DFT results

wurtzite InN, Mn(In) / HSE06 / dNN(Mn–N) at q = +2 1.82 Å / displacement of Mn from the lattice site in charge state +2 0.01 Å / dNN(Mn–N) at q = +1 1.90 Å / displacement of Mn from the lattice site in charge state +1 0.01 Å / dNN(Mn–N) at q = 0 1.97 Å / displacement of Mn from the lattice site in charge state 0 0.03 Å
bare Si(100), with buckled dimers (p(2×2)), one impact of a neutral 25 eV Xe atom, incident along the normal, aimed at a point 0.1 Å from the highest Si atom, on a line that passes 0.10 Å from Si at the top and 1.82 Å from Si 1.4 Å below the top, slab at 0 K, depths below the host's highest atom, negative above it / r²SCAN molecular dynamics (remark: one trajectory, not a mean) / distance between the projectile and the closest atom at time 1.3 fs 4.18 Å / distance between the projectile and the closest atom at time 11.6 fs 3.56 Å / distance between the projectile and the closest atom at time 22.4 fs 2.93 Å / distance between the projectile and the closest atom at time 33.4 fs 2.38 Å / distance between the projectile and the closest atom at time 45.1 fs 2.06 Å / distance between the projectile and the closest atom at time 47.6 fs 2.06 Å
gas-phase ligand-exchange reaction Ga(CH₃)₃ + SiCl(CH₃)₃ → Ga(CH₃)₂Cl + Si(CH₃)₄ / ωB97X-D3(BJ) / entropy of reaction at 298 K and 1 bar -13.9 J/(mol K) / change in zero-point energy on reaction 3.3 kJ/mol
Ga_Si near the Si₃N₄/Al₀.₂₅Ga₀.₇₅N heterointerface on the polar faces, 4.0 Å into the amorphous Si3N4 from interface 1, the metal face, (0001), of Al0.25Ga0.75N against Si3N4, at a site bonded to 4 N, Fermi level at the VBM of Al0.25Ga0.75N, against α-Ga and Si / HSE06 (remark: one site in one model; a hybrid's energy for a metal is a doubtful reference; not checked against measurements) / formation energy, charge state 0 4.12 eV / formation energy, charge state -1 5.11 eV
alpha-quartz SiO₂ (space group No. 154), Al(Si)–F(O), in its lowest form at each charge / HSEsol (remark: the supercell may bias an open shell's anisotropy; not checked against measurements) / slope of defect formation energy vs. (001) biaxial tensile strain, charge state +1, Fermi level at VBM -43 meV/% / dE_f/dε for uniaxial stress ∥ [100] (ε > 0 in tension, q = +1, EF = E_VBM, min. over orientations) -42 meV/% / formation energy change per unit tensile strain under [100] uniaxial stress, highest value over orientations, q = +1, EF at the valence band maximum 8 meV/%
the gas-phase dissociation Y(NMe2)3 → Y(NMe2)2 + NMe2 / r²SCAN-D4//ωB97X-D3(BJ) (remark: not checked against measurements) / bond cleavage energy at 0 K 3.27 eV
wurtzite GaN (space group P63mc), Ge on Ga's site next to Mg on Ga's site, charge 0, C1 symmetry / HSE06 at r²SCAN's lattice / average distance between the defect Mg atom and 4 neighboring N atoms 2.043 Å
an extra Re atom in amorphous Ti42Si8N50, relaxed from the largest voids, mean over sites / PBEsol on r²SCAN geometries (remark: not checked against measurements; a learned potential made the glass; the glass settled further at some sites) / solution energy with respect to elemental bulk Re 0.62 eV
m-HfO₂, Mg(Hf)–Nb(Hf), in its lowest form at each charge / HSE06 (remark: the supercell may bias an open shell's anisotropy; not checked against measurements) / slope of defect formation energy vs. (001) biaxial tensile strain, charge state -2, Fermi level at VBM -26 meV/% / formation energy strain slope, uniaxial tension ∥ [100], q = -2, EF − E_VBM = 0 -72 meV/%
zinc-blende InP, Be(In)–Si(In), charge 0, Cs symmetry, local vibrational mode: the 8th highest of 12 found about its light atoms, in a phonon gap / r2SCAN (remark: further local modes may be missing; the cell may be too small) / fractional contribution to the mode kinetic energy from a P neighbour 2.31 Å away from the Be of the defect 0.27 / fractional contribution of the defect's beryllium atom to the kinetic energy of the mode 0.17 / fractional contribution to the mode kinetic energy from a P neighbour 2.33 Å away from the Si of the defect 0.15 / fractional contribution to the mode kinetic energy from a P neighbour 2.34 Å away from the Si of the defect 0.05 / fraction of the mode's kinetic energy on a P atom 2.24 Å from the defect's Be atom (larger fraction of 2 such atoms) 0.04 / fractional contribution of the defect's silicon atom to the kinetic energy of the mode 0.03
Ru(0001) with a quarter monolayer of atomic oxygen adsorbed at hcp hollows in a (2×2) arrangement, surface Ru atom (bonded to 9 Ru, and to Cl of the adsorbate; 1.2 Å below the adsorbate-free surface's top heavy atom; one of 2 alike) beside intact adsorbed WCl5, coverage 0.99 per nm² / r²SCAN ΔSCF on r²SCAN+rVV10 geometries (remark: its lab check passed, but had no case like this) / Ru 3d5/2 BE (vs. EF, one-point calibration to experiment) 279.77 eV / EB(Ru 3d5/2) − EB(substrate Ru 3d5/2) -0.23 eV / initial-state contribution to the substrate-referenced ruthenium 3d5/2 binding-energy shift -0.31 eV / screening component of the substrate-referenced ruthenium 3d5/2 binding-energy shift 0.08 eV
amorphous In-Ga-Zn oxide (In:Ga:Zn = 1:2:1), O atom (bonded to 1 In and 3 Ga at 2.03 to 2.15 Å), defect-free, quenched sample 7 / HSE06 on r²SCAN geometries (remark: such values missed their lab check; a learned potential made the glass) / ¹⁷O C_Q 2.51 MHz